Calculated properties

Calculations on B₂CRh₂Th (#139) with MACE-MPA-0 (machine-learned potential) yield a C44 of 40.11 GPa, a Poisson's ratio (Hill) of 0.346, a speed of sound (longitudinal, polycrystalline) of 5.283 km/s, a polycrystalline shear wave velocity of 2.562 km/s and a Debye temperature Θ_D from the average sound velocity of 365.2 K.
Calculations on substitutional Pb on the Al site (8-fold site) in Al₃Ir₂Mn (#123) (1 out of 12) with HSEsol yield a near-Fermi-level density of states (DOS, window half-width ≈ 0.4 eV) of 0.237 states/eV per atom, a spin polarisation in the vicinity of the Fermi level of -38.67 %, a net spin magnetization integrated over the cell of 12.27 Bohr magnetons and a maximum local spin moment of 3.559 Bohr magnetons.
With r2SCAN+D3(BJ), we obtain for a free-standing 2D crystal of Hf₂S₅TaTe (#8) (thickness of 2 layers) a calculated band gap E_g of 0.00 eV.
Calculations on a free-standing 2D crystal of AlSiTe (#166) (1-layer) with r2SCAN+rVV10 yield a cleaving energy of 0.25 J m⁻².
With r²SCAN, we obtain for the (110) facet of AuGeZn (#216) (6.4 Å thick) a specific surface energy of 0.85 J m⁻².
Calculations on a free-standing 2D crystal of GaInSe₂ (#12) (1-layer) with PBEsol+D3 yield a calculated band gap E_g of 1.56 eV.
Calculations on Cr₂O₈Rb₂Sr (#166) with GGA-PBEsol yield a conduction-band effective mass of 2.64 m_0.
With r2SCAN+D4, we obtain for BaO₄SrTl₄ (#10) a conduction-band effective mass of 0.32 m_0.
Calculations on CeCuOTe (#129) with optPBE-vdW yield a near-Fermi-level density of states (DOS, window half-width ≈ 0.2 eV) of 1.492 states/eV per atom, a spin polarisation in the vicinity of the Fermi level of 99.48 % and a maximum local spin moment of 0.918 Bohr magnetons.
Calculations on the (112̄0) facet of Cd₃STe₃Zn (#160) (4.4 Å thick) with r2SCAN+D3(BJ)-ATM+SOC (remark: doubtful: it includes the strain energy of another functional's geometry) yield a specific surface energy of 0.31 J m⁻².
Calculations on the (10-10) surface of Nb3W2Mo4 (P-3m1) (7.8 Å film) with HSE yield a near-Fermi-level density of states (DOS, window half-width ≈ 0.2 eV) of 0.623 states/eV per atom.
Calculations on the (001) facet of C₃Ti₃V (#63) (4.3 Å thick) with GGA-PBEsol yield an E_vac − E_F of 4.11 eV.
With MEAM (force field), we obtain for Ni₂W (#191) (remark: without LO-TO splitting) a highest optical phonon frequency at Γ of 1164 1/cm.
With r²SCAN, we obtain for the (100) facet of F₈NiPd₂ (#12) (4.5 Å thick) (remark: not the ground state; doubtful) a net spin moment of 0.20 μB/atom.
With r2SCAN+rVV10, we obtain for the (112̄0) facet of C₂GeSnTi₄ (#187) (4.7 Å thick) a specific surface energy of 2.48 J m⁻².
Calculations on a neutral Zn vacancy in ZnTiF6 (P-31c) (48-atom cell) with vdW-DF2 yield a net spin magnetization integrated over the cell of 2.002 Bohr magnetons and a maximum local spin moment of 0.136 Bohr magnetons.
With GGA-PBEsol, we obtain for neutral H at an interstitial site in C₃Hf₂NV₂ (#47) (32-site supercell, all Δμ = 0 relative to the elemental phases) a formation energy E_f of 1.11 eV.
Calculations on the (100) facet of PbSe₅Sn₄ (#12) (6.1 Å thick) with SG4 (remark: doubtful: the cells may differ in a second way, such as a distortion that only some of them made, so their differences needn't come from the stated change) yield an E_vac − E_VBM of 4.66 eV.
Calculations on AlB2-type B₂U with AM05+U yield a near-Fermi-level density of states (DOS, window half-width ≈ 0.4 eV) of 0.780 states/eV per atom.
With GGA-PBEsol, we obtain for a (110) film of AuZn2Ga (about 7 Å thick, with Ag for the outermost Au) a mean nearest-neighbor separation of 2.587 Å, a vertical distance between the top and bottom atoms of 4.993 Å and a distance from a substituted site to the nearest host atom in the film of 2.590 Å.
With r2SCAN+SOC, we obtain for the (110) facet of AgScZn₂ (#216) (11.3 Å thick) an E_vac − E_F of 4.06 eV.
With PET-OMAD-S (machine-learned potential), we obtain for a neutral C-on-N antisite (site 2 of 4) in Hf3Zr2CN4 (R3m) (30-atom cell, from the pure elements) a formation energy E_f of 1.82 eV.
Calculations on substitutional Si on the Sb site (site 1 of 4) in Al₃InSb₄ (#160) (6.25% Si-doped) with r²SCAN yield a length of lattice vector a of 4.404 Å, a unit-cell parameter c of 43.41 Å, an average of the 4 shortest interatomic distances from the doping site of 2.544 Å and a relative change in mean atomic volume of -1.667 %.
Calculations on Cu₂GeS₂Te₂Zn (#42) with HSE yield a near-Fermi-level density of states (DOS, window half-width ≈ 0.4 eV) of 0.023 states/eV per atom.
With r²SCAN, we obtain for the (11-20) surface of MgYNi2Si2 (P-3m1) (8.1 Å film) a mean nearest-neighbor separation of 2.443 Å, a separation of the film's two opposite outermost atomic planes of 6.612 Å and a minimum interatomic distance of 2.270 Å.
Calculations on substitutional B on the C site in AuC₂Cs (#123) (1 out of 32) with DD-RSH-CAM yield a net spin magnetization integrated over the cell of 1 Bohr magnetons and a maximum local spin moment of 0.281 Bohr magnetons.
With HSE, we obtain for the (110) facet of Al₃Y₄Zn (#123) (7.5 Å thick) (remark: doubtful) a near-Fermi-level density of states (DOS, window half-width ≈ 0.2 eV) of 0.656 states/eV per atom.
With DD-r2SCANH, we obtain for a neutral Br vacancy (site 3 of 4) in MoBr3 (Pmmn) (32-atom cell) (remark: doubtful) a calculated widest gap in the density of states around E_F of 2.296 eV.
With GGA-PBEsol, we obtain for the (110) facet of C₄Hf₃Zr (#123) (4.6 Å thick) a near-Fermi-level density of states (DOS, window half-width ≈ 0.2 eV) of 0.138 states/eV per atom.
With r²SCAN, we obtain for the (100) facet of HfSeTe (#216) (9.7 Å thick) a calculated band gap E_g of 0.17 eV.
With r²SCAN, we obtain for Pt substituting for Au in AuCu (R-3m) (1 in 16) a near-Fermi-level density of states (DOS, window half-width ≈ 0.4 eV) of 0.293 states/eV per atom.
With HSE, we obtain for Cr substituting for V in VSnS2Se2 (P-3m1) (1 in 4) a near-Fermi-level density of states (DOS, window half-width ≈ 0.4 eV) of 0.171 states/eV per atom, a spin polarisation in the vicinity of the Fermi level of 61.26 %, a net spin magnetization integrated over the cell of 5.372 Bohr magnetons and a maximum local spin moment of 3.082 Bohr magnetons.